Within DFT (r2SCAN), the N–vacancy complex (N_O–v_O) in cuprite cuprous oxide (charge -1) (remark: such values missed their lab check, which had only other elements) is found to have an initial-state Cu 2p core-level binding-energy shift relative to the perfect crystal, averaged over 3 atoms 1.9 Å from the defect center of -0.66 eV, an initial-state Cu 2p core-level binding-energy shift relative to the perfect crystal, averaged over 3 atoms 2.1 Å from the defect center of -0.34 eV, an initial-state Cu 2p core-level binding energy shift relative to the pristine crystal for an atom 3.3 Å from the defect center of -0.62 eV, an initial-state chemical shift of the copper 2p binding energy with respect to the defect-free host, averaged over 2 atoms 3.6 Å from the defect centre (3rd of 3 environments at that distance in descending order of value) of -0.56 eV, an initial-state Cu 2p core-level binding energy shift relative to the pristine crystal for an atom 3.6 Å from the defect center (2nd highest value among 3 inequivalent site types at that distance) of -0.44 eV and an initial-state ΔE_B(Cu 2p), defective minus perfect crystal, for a single atom 3.6 Å from the defect centre (highest signed value of 3 site types there) of -0.33 eV.